Simulation summary

Task: estimate the r2SCAN meta-GGA result for an O atom (bonded to 2 In and 2 Zn; 3.38 Å from the defect) at an O vacancy (charge +2; the missing O was bonded to 1 In, 1 Ga and 1 Zn; nearest metals Ga at 1.8 Å, Zn at 2.1 Å, In at 2.4 Å, Zn at 3.3 Å and In at 3.4 Å) in amorphous In-Ga-Zn oxide (In:Ga:Zn = 5:1:3) (remark: not checked against measurements; a learned potential made the glass; without the cell's charged background, about 0.2 eV higher per unit of positive charge; with the core hole its sign may differ).
Answer: initial-state O 1s core-level binding energy shift relative to the O average in the defect-free film -0.02 eV and initial-state contribution to the O 1s binding energy shift, referenced to the same atom with no defect present -0.24 eV